| Crystal | Space group | Case | Theory | Remark | Result |
|---|---|---|---|---|---|
| WAsBr | - | Te substituting for As in a sheet, under +2% of biaxial strain in its plane, 1 in 12 | DFT-PBEsol | - | substitutional energy -0.15 eV |
| cubic K3SbS4 | I-43m | - | DFT-r2SCAN | - | ⟨ε∞⟩ 3.682; long-wavelength index of refraction (isotropic average) 1.919; birefringence (ne − no) 0.000 |
| (11-20) trigonal Pt2NiCuAl5 surface | P3m1 | thickness t = 8.1 Å | DFT-r2SCAN | doubtful: it includes the strain energy of another functional's geometry | specific surface energy 1.44 J/m² |
| Al2O3 | - | (0001)-oriented slab, t ≈ 9 Å, outermost Al atoms replaced with In | AM05 | - | E_vac − E_CBM 2.21 eV |
| (11-20) rhombohedral Ga2NAs surface | R3m | thickness t = 5.4 Å | PET-OMAD-S (machine-learned potential) | - | specific surface energy 0.50 J/m² |
| monoclinic LaLuY2N3F3 | Pm | - | DFT-r2SCAN | doubtful: it includes the strain energy of another functional's geometry | enthalpy of mixing ΔH_mix from the Pm end members La2Y2N3F3 and Lu2Y2N3F3 16.10 meV/atom |
| Cd3Hg3STe5 | Cm | neutral Te vacancy (site 3 of 5), 36-atom cell | rev-vdW-DF2 | - | calculated widest band gap in the vicinity of the Fermi level 0.386 eV; calculated HOMO-LUMO gap 0.386 eV |
| monoclinic In6P4AsSb | Cm | - | PET-OMAD-S (machine-learned potential) | - | Hill-averaged shear modulus GH 26.31 GPa; modulus of elasticity (Hill average) 68.39 GPa; Poisson's ratio (Hill) 0.300; empirical Vickers hardness estimate 3.973 GPa |
| trigonal HfPt2S6 | P-31m | - | HSE06@PBE | - | calculated Eg 1.92 eV |
| rhombohedral Mg4InSb | R-3m | neutral interstitial N (N_i), pure-element reservoirs, 24-atom supercell | DFT-PBEsol | - | defect formation enthalpy ΔHf -0.25 eV |
| zinc-blende BAs | - | neutral B antisite on the As site (B_As), 54-atom supercell, B-rich conditions | PBE+D3 | doubtful: it includes the strain energy of another functional's geometry | defect formation enthalpy ΔHf 2.16 eV |
| tetragonal MoNbO4 | P-421m | - | DFT (LDA) | - | calculated Eg 0.00 eV |